Computed values

α-cristobalite SiO2(101) with 4.9 single silanols per nm², band of the bend of OH bonded to Si (mixed with the Si-O stretch of OH bonded to Si; bend of CH bonded to two C and Hf; one mode per cell) at the reacting site after the step O-H* + HfCp2Me2 → O-Hf(C5H5)2Me* + CH4, 1.6 nm² cell by PBEsol (remark: not checked against measurements; the product may have lower forms; rough, from few k-points) → IR band intensity per simulation cell (sum over both field directions parallel to the surface) 59 km/mol